Calculated properties

Calculations on Ti3IrPdIn3 in P-6 with PET-MAD-S 1.6 (machine-learned potential) yield a lowest q = 0 optical phonon frequency ν_opt (minus sign if imaginary) of 77.94 cm-1.
Calculations on HgMnSSe in Cm with PET-OMat-S (machine-learned potential) (remark: not the ground state) yield a θ_D from elastic constants of 173.3 K.
Calculations on CdHg3SSeTe2 in Cm with r2SCAN0+SOC yield a calculated smallest direct gap of 0.968 eV.
With PET-OMat-S (machine-learned potential), we obtain for arsenopyrite-type IrN2 (uniaxial strain ∥ [100]: +1.5%) an elastic strain energy of 4.155 meV per atom and a uniaxial stress (+ tensile, − compressive) of 9.298 GPa.
With PET-MAD-S 1.6 (machine-learned potential), we obtain for Ge4SSeTe2 in R3m (at a pressure of 3 GPa) a lowest q = 0 optical phonon frequency ν_opt (minus sign if imaginary) of 56.41 cm-1.
With HISS, we obtain for Ta2NbCN2 in Pm a calculated electronic band gap of 0.00 eV.
Calculations on RbMgInCl6 in P312 with PBEsol yield an effective mass of electrons of 0.73 m_e.
Calculations on Cu2SnCl6 in R3 (+3% biaxial strain in (0001), no Poisson relaxation) with r2SCAN+D3(BJ) yield a calculated electronic band gap of 0.92 eV.
Calculations on Rb3VO4 in I-42m (lattice parameters set to K3VO4 values) with r2SCAN yield a lowest q = 0 optical phonon frequency ν_opt (minus sign if imaginary) of -67.42 cm-1, an orientationally averaged electronic relative permittivity ε_r,∞ of 2.721, an isotropically averaged refractive index n(λ → ∞) of 1.649 and a signed birefringence (n_ε − n_ω) of -0.002.
With r2SCAN+D3(BJ)-ATM, we obtain for KAlGeO4 in I-4 an ε(0) of 5.4.
With PBEsol, we obtain for CsRb2LiF4 in Imm2 a θ_D from elastic constants of 201.0 K.
Calculations on WNb5 in Cmmm with HSE06 yield an E_f of -0.01 eV/atom.